Calculated properties

With DFT (PBEsol), we obtain for CaHg2 in P6/mmm a density of states within about 0.2 eV of the Fermi level of 0.472 states/eV per atom and a mean Fermi velocity of 6.042 10⁵ m/s.
With DFT (r2SCAN), we obtain for cubic Mg$_{6}$In$_{2}$N in Fm$\bar{3}$m a density of states within about 0.2 eV of the Fermi level of 0.423 states/eV per atom.
With HISS, we obtain for the (10-10) surface of Ti2Co3Si in P63/mmc (4.1 Å film) a density of states within about 0.2 eV of the Fermi level of 0.480 states/eV per atom.
With r²SCAN+SOC, we obtain for the (111) surface plane of cubic AuAg$_{3}$In$_{8}$ in Pm$\bar{3}$m (11.4 Å slab) (remark: doubtful) a density of states within about 0.2 eV of the Fermi level of 0.284 states/eV per atom.
With DFT (r2SCAN), we obtain for the (001) surface plane of tetragonal MgIr$_{2}$O$_{6}$ in P4$_{2}$/mnm (9.3 Å slab) a density of states within about 0.2 eV of the Fermi level of 0.667 states/eV per atom.
With DFT (r2SCAN), we obtain for the (110) surface plane of cubic ScHfZn$_{2}$ in Fm$\bar{3}$m (4.6 Å slab) a density of states within about 0.2 eV of the Fermi level of 1.204 states/eV per atom.
Calculations on monoclinic Ca$_{2}$Ga$_{3}$Al in Cm with DFT-LDA yield a density of states within about 0.2 eV of the Fermi level of 0.347 states/eV per atom.
With DFT (PBEsol), we obtain for the (0001) surface plane of hexagonal TaCo$_{3}$ in P6$_{3}$/mmc (4.1 Å slab) a density of states within about 0.2 eV of the Fermi level of 0.930 states/eV per atom, a spin polarisation near the Fermi level of -54.06 % and a largest spin moment on one atom of 1.060 μB.
Calculations on the (101) surface plane of rutile VO$_{2}$ in P4$_{2}$/mnm (4.8 Å slab) with PBEsol+SOC yield a density of states within about 0.2 eV of the Fermi level of 0.240 states/eV per atom, a largest spin moment on one atom of 1.036 μB and a largest orbital moment on one atom, in size of 0.015 μB.
With DFT (PBEsol), we obtain for the (11$\bar{2}$0) surface plane of trigonal WMoCrC$_{3}$ in P3m1 (7.1 Å slab) a density of states within about 0.2 eV of the Fermi level of 0.489 states/eV per atom.
With OFR2, we obtain for hexagonal IrB$_{3}$ in P6$_{3}$/mmc a density of states within about 0.2 eV of the Fermi level of 0.400 states/eV per atom.
With hybrid DFT (HSE06), we obtain for the (11$\bar{2}$0) surface plane of trigonal Zr$_{4}$CSb$_{2}$As in P$\bar{3}$m1 (7.2 Å slab) a density of states within about 0.2 eV of the Fermi level of 0.440 states/eV per atom.
With DFT (PBEsol), we obtain for the (100) surface plane of tetragonal Zr$_{2}$MoGe$_{2}$ in P4/mbm (6.8 Å slab) a density of states within about 0.2 eV of the Fermi level of 0.983 states/eV per atom.
Calculations on the (11$\bar{2}$0) surface plane of rhombohedral NiAgCu$_{3}$ in R3m (7.8 Å slab) with r²SCAN+rVV10 yield a density of states within about 0.2 eV of the Fermi level of 0.471 states/eV per atom, a spin polarisation near the Fermi level of -28.59 % and a largest spin moment on one atom of 0.757 μB.
Calculations on the (100) surface plane of tetragonal Zr$_{3}$TiN$_{4}$ in I4/mmm (11.2 Å slab) with DFT (r2SCAN) yield a density of states within about 0.2 eV of the Fermi level of 0.382 states/eV per atom.
With v2-sregTM, we obtain for the (010) surface plane of monoclinic Sc$_{6}$Te$_{3}$SeS$_{2}$ in C2/m (11.6 Å slab) a density of states within about 0.2 eV of the Fermi level of 0.601 states/eV per atom.